Computed values

SnTe3O8 (Ia-3)
functional: r2SCAN meta-GGA
enthalpy of formation: -1.3 eV atom⁻¹
measured: formation enthalpy -1642 kJ/mol, or -1.418 eV/atom (cubic, 298 K, transpiration and drop calorimetry)

TaWS4 (Cmm2)
functional: r2SCAN+rVV10
5d-projected local density of states at the Fermi level per eV per tantalum atom: 0.77
5d-projected local density of states at the Fermi level per eV per tungsten atom: 0.68
3p-projected local density of states at the Fermi level per eV per sulfur atom: 0.11

monoclinic PaSc₂Tl₃S₆ (C2/m)
functional: r2SCAN+rVV10
saturation magnetization: 0.049 T
degree of spin polarisation at the Fermi energy: 15 %

orthorhombic InRh₂Ge (Pmmn)
functional: r2SCAN meta-GGA
stiffness coefficient c44: 74.5 GPa
stiffness coefficient c55: 38.0 GPa
stiffness coefficient c66: 79.4 GPa